DFT results

| crystal | space group | method | ε(0) | experiment |
|---|---|---|---|---|
| SbI₃ | C2/m, #12 | r2SCAN+rVV10 | 35.5 | SbI3 (R-3): static permittivity = 9.1 (293 K, at 375 MHz) |
| cubic LiZnSb | - | HSE06 hybrid DFT | 17.9 | - |
| Pb(N₃)Br | Pnma, #62 | r2SCAN meta-GGA | 39.0 | - |
| K₃(CO₃)F | R3m, #160 | r2SCAN meta-GGA | 6.8 | - |
| lanthanum molybdenum oxide La₂MoO₆ | I4₁/acd, #142 | r2SCAN meta-GGA | 14.9 | - |
| Li2SrTiO4 | I-42m | r2SCAN meta-GGA | 9.6 | - |
| NaScS2 | R3m | r2SCAN+rVV10 | 14.1 | - |
| lithium calcium scandium selenide LiCa₂ScSe₄ | Cmmm, #65 | r2SCAN+rVV10 | 29.4 | - |